Task: estimate the HISS result for the point defect Ga_Zn in B2 ScZn in Pm-3m (on 1 of 16 sublattice sites).
Answer: mean density of states in a window of roughly ±0.4 eV centred on EF 0.492 states/eV per atom

Q: What does hybrid DFT (HSE06) give for the Sc3Cu3SiGe2(10-10) surface in P-62m (11.1 Å thick film)?
A: The mean density of states in a window of roughly ±0.2 eV centred on EF is 0.161 states/eV per atom.

Q: What does DFT (LDA) give for the MgGaAs(100) surface in C2 (3.7 Å thick film)?
A: The E_vac − E_VBM is 4.47 eV.

Q: What does r2SCAN+rVV10 give for the Pb3Se2Te(11-20) surface in P-3m1 (8.8 Å thick film)?
A: The electron affinity (EA) is 3.60 eV.

Q: What does HISS give for CaRh3Sn2 in P6mm?
A: The mean density of states in a window of roughly ±0.4 eV centred on EF is 0.330 states/eV per atom.

Q: What does MS-PBEl give for K3NbO2S2 in Fmm2?
A: The me* is 1.47 m₀.

Task: estimate the DFT (LDA) result for GePTe3 in P2_1/m.
Answer: calculated Eg 0.00 eV

Task: estimate the r2SCAN+D3(BJ) result for a neutral Se vacancy (site 4 of 4) in Se in P212121 (32-atom cell, from the pure elements).
Answer: defect formation enthalpy ΔHf 0.18 eV

Q: What does r2SCAN+SOC give for Pd8AuZn2 in C2/m?
A: The mean density of states in a window of roughly ±0.4 eV centred on EF is 0.774 states/eV per atom.

Task: estimate the DFT-PBEsol result for the (001) surface plane of strontium polonide (SrPo) in Fm-3m (10.1 Å thick film).
Answer: surface energy per unit area 0.31 J m⁻²

Q: What does HSE06+D3(BJ) give for a sheet of GaAlSe3 in C2/m (1 layer)?
A: The electron affinity (EA) is 4.18 eV.

Q: What does DFT-PBEsol give for the Pd2CuIn(11-20) surface in P3m1 (8.7 Å thick film)?
A: The work function φ is 4.27 eV.